Simulation summary

- Sr2FeSbO6 [P-1]: r²SCAN+U shifted to the HSE06 gap refractive index in the long-wavelength limit 2.02, high-frequency dielectric constant ε∞ 4.08, n(589 nm) 2.08, long-wavelength birefringence 0.018, double refraction for 589 nm light 0.020, Abbe no. 22
- NiZr6Br15 [Im-3m]: r²SCAN+rVV10 3d-projected local density of states at the Fermi level per eV per nickel atom 1.42, 4d-projected local density of states at the Fermi level per eV per zirconium atom 1.12, 4p-projected local density of states at the Fermi level per eV per bromine atom 0.053
- Cs2CuCdCl6 [I4/mmm]: r²SCAN+rVV10 shifted to the HSE06 gap calculated energy difference ΔE (absorption onset minus band gap) 0.17 eV, direct absorption onset at α = 10 μm⁻¹ 2.88 eV, optical absorption coefficient for vertical transitions at a wavelength of 589 nm 0.00 per μm, ideal solar conversion efficiency of a 0.5 micron thick PV cell without phonon-assisted absorption 10.9 %
- AcGaIrO6 [P312]: r²SCAN shifted to the HSE06 gap calculated energy difference ΔE (absorption onset minus band gap) 0.15 eV, direct absorption onset at α = 10 μm⁻¹ 2.30 eV, optical absorption coefficient for vertical transitions at a wavelength of 589 nm 3.6 per μm, ideal solar conversion efficiency of a 0.5 micron thick PV cell without phonon-assisted absorption 22.7 %
- Zr5Zn3In [P63/mcm]: r2SCAN zz component of the Zn electric-field-gradient tensor in its principal axis system 4.92 ×10²¹ V/m², η of the EFG at Zn 0.63, modulus of the zinc nuclear quadrupole coupling e²Qq/h 14.5 MHz, highest zero-field quadrupole resonance frequency of the Zn nuclei 4.08 MHz, zz component of the In electric-field-gradient tensor in its principal axis system 4.36 ×10²¹ V/m², η of the EFG at In 0.00
- HfTiZn [I4mm]: r2SCAN CIE 1976 lightness 80, redness (a*) -2, colour coordinate b* 3, chroma C* 4
- Pd2SnBi [Pbcm]: r2SCAN per-atom electron population of the occupied Bi(6s) states 1.8, DOS-weighted average of E − EF over occupied Bi 6s states -11.04 eV, per-atom electron population of the occupied Bi(6p) states 3.1, DOS-weighted average of E − EF over occupied Bi 6p states -3.22 eV
- Y4Cu6MnS10 [P-1]: r2SCAN pressure coefficient of the band gap dE_g/dP -0.5 meV/GPa, calculated derivative of the band gap with respect to ln V 0.04 eV, calculated change in the smallest direct energy gap per unit volumetric strain 0.63 eV, d ln M/d ln V 0.05, bulk modulus 88.7 GPa